Simulation summary

Q: What does HLE17 give for an arsenic-on-germanium substitution (As_Ge) (5-fold site) in tetragonal LaRuGe₃ (I4mm) (1-in-15 replacement)?
A: The DOS near EF (about ±0.4 eV) is 0.620 states/eV per atom.

Q: What does hybrid DFT (HSE06) give for hexagonal FeNi₂ (P6̄2m) (remark: doubtful: the cells may be in different spin or electronic states, so their differences needn't come from the stated change)?
A: The DOS near EF (about ±0.2 eV) is 0.324 states/eV per atom, the electron spin polarization in an energy window around EF is -27.04 % and the highest spin moment of any atom is 3.227 μ_B.

Q: What does r2SCAN+SOC give for tetragonal Ti₄CuGa₅ (P4/m)?
A: The DOS near EF (about ±0.2 eV) is 0.568 states/eV per atom.

Q: What does rVV10 give for the neutral germanium vacancy (V_Ge) (site 1 of 2) in monoclinic GeNO₂ (Pm) (32-atom simulation cell)?
A: The average displacement of first-nearest-neighbor atoms away from the defect site is -0.337 angstrom and the maximum host-atom displacement Δr_max is 0.454 angstrom.